Al$_{2}$BP$_{2}$As (P3m1) | PBEsol | heat of formation -0.27 eV per atom
ordered CoNiGe$_{0.5}$Si$_{0.5}$ (P4mm) | optB88-vdW | density of states within about 0.2 eV of the Fermi energy 1.185 states/eV per atom | spin polarization near E$_{F}$ -39.57 % | maximum site-projected spin moment 0.390 Bohr magnetons